Simulation summary

Compound & Space group & Method & Remark & Energy of formation [eV per atom] \\
\hline
Au4 Si1 & I4/m & DFT-PBEsol & - & 0.1 \\
Hf3 Pt1 Te8 & P-3m1 & DFT-r2SCAN & doubtful: it includes the strain energy of another functional's geometry & -0.8 \\
Bi1 Cd4 P2 Rb1 & R-3m & PET-OMat-S (machine-learned potential) & - & -0.1 \\
Co1 Ir1 Nb2 Ni8 & P-4m2 & DFT-r2SCAN & - & -0.2 \\